RPBE at r²SCAN's lattice run on zinc-blende GaSb (F-43m), Zn on Ga's site next to interstitial H, charge 0, C3v symmetry, local vibrational mode: the highest of 2, mainly a stretch of Sb-H (remark: rough, as the stretch pulls hard on its neighbours) finished: ω_harm (64-site cell, 1 k-point) = 1776 cm-1
rev-vdW-DF2 run on α-cristobalite SiO2(101) surface with 4.9 single silanol groups per nm², band of the skeletal bend at CH bonded to two C and Hf (mixed with the bend of CH bonded to two C and Hf; skeletal bend at Hf bonded to five C and three O; the higher in wavenumber of 2 such; 2 modes per cell) at the reacting site after the step O-Hf(C5H5)(NMe2)(OH)* + H2O → O-Hf(C5H5)(OH)2* + HNMe2 (earlier: HfCp(NMe2)3 binds at O-H and loses NMe2 as HNMe2, then H2O replaces the grafted group's NMe2 with OH, releasing HNMe2), in-plane cell area of 1.6 nm² (remark: such values missed their lab check in r2SCAN+rVV10; the product may have lower forms) finished: intensity-weighted mean harmonic frequency = 834 cm-1
r2SCAN run on A-type lanthanum oxide, pair made of a vacancy on the La sublattice and a substitutional Al impurity at the La site, charge -3, C1 but nearly Cs symmetry, local vibrational mode: the highest of 4 (remark: its lab check passed, but had no case like this) finished: harm. freq. = 696 cm-1
HSE06-D3(BJ) run on β-Si3N4(10-10) with NH2 and NH coverages of 4.5 and 4.5 nm⁻², band of the rock of NH2 bonded to Si (2 modes per cell) at the reacting site before the step N-H* + SiMe3(NMe2) → N-SiMe3* + HNMe2, in-plane cell area of 1.3 nm² (remark: such values missed their lab check in r2SCAN+rVV10) finished: intensity-weighted mean harmonic frequency = 942 cm-1
PBEsol run on bare Ru(0001), band of the antisymmetric C-H stretch of CH3 bonded to N (the 3rd highest in wavenumber of 3 such; one mode per cell) at the reacting site after the step Ta(NMe2)5 → Ta(NMe2)4* + NMe2*, 1.0 nm² cell (remark: such values missed their lab check in r2SCAN+rVV10; another conformer than in r2SCAN+rVV10; the product may have lower forms) finished: harm. freq. = 2856 cm-1
r2SCAN run on CuAu-type InGaAs2, pair made of a vacancy on the As sublattice and a substitutional Be impurity at the Ga site, In and Ga in alternate (001) planes (the real alloy is mostly random), charge 0, Cs symmetry, local vibrational mode: the 2nd highest of 3 finished: harm. freq. = 520 cm-1, ω_harm (64-site cell, 1 k-point) = 522 cm-1
PBEsol run on diamond-cubic Ge (Fd-3m), Si on Ge's site next to interstitial Li, at the measured lattice, charge +1, C2v symmetry, local vibrational mode: the 3rd highest of 6 finished: ω_harm (64-site cell, 1 k-point) = 363 cm-1
PBEsol run on bare GaN(10-10), band of the antisymmetric C-H stretch of CH3 bonded to N (the highest in wavenumber of 3 such; 2 modes per cell) at the reacting site after the step Hf(NMe2)4 → Hf(NMe2)3* + NMe2*, 1.0 nm² cell (remark: the product may have lower forms) finished: intensity-weighted mean harmonic frequency = 3034 cm-1
PBEsol run on otherwise hydrogen-terminated Si(110) surface, band of the Si-H stretch of SiH bonded to three Si (the higher in wavenumber of 2 such; one mode per cell) at the reacting site after the step SiH3CH3(g) → SiH3* + CH3* (at two bonded surface atoms (bare Si and bare Si)), in-plane cell area of 1.3 nm² (remark: the product may have lower forms) finished: harm. freq. = 2101 cm-1
r²SCAN+rVV10 run on pristine Rh(111), band of the antisymmetric Hf-Cl stretch of Cl bonded to Hf and Rh (one mode per cell) at the reacting site after the step HfCl4 → HfCl3* + Cl*, in-plane cell area of 1.0 nm² (remark: such values missed their lab check in r2SCAN+rVV10; noisy force constants; the product may have lower forms) finished: harm. freq. = 321 cm-1
RPBE at r²SCAN's lattice run on zinc-blende gallium arsenide, pair made of a substitutional Zn impurity at the Ga site and a substitutional Si impurity at the Ga site, charge 0, Cs symmetry, local vibrational mode: the 3rd highest of 3 finished: ω_harm (64-site cell, 1 k-point) = 377 cm-1
r²SCAN+rVV10 run on H/Si0.5Ge0.5(100)-(2×1) with two H per dimer (one on each atom), loss peak (mostly the Si-H stretch of SiH bonded to three Ge) in the infrared difference spectrum (after less before, reacting groups only, field normal to the surface, 20 cm-1 line width) of the step Si-H* + Hf(NEtMe)4 → Si-Hf(NEtMe)3* + HNEtMe, in-plane cell area of 1.2 nm² (remark: one random arrangement of the alloy; the product may have lower forms) finished: harm. freq. = 2160 cm-1